Computed values

Task: estimate the DFT (r2SCAN) result for a Cd_In center (site 1 of 2) in In4GaAlAs6 in C222, orthorhombic (1 in 8).
Answer: cell length a 5.913 angstrom, cell length b 18.13 angstrom, c 5.915 angstrom, average bond length at the dopant site (4 nearest neighbors) 2.626 angstrom and relative change in volume per atom -0.221 %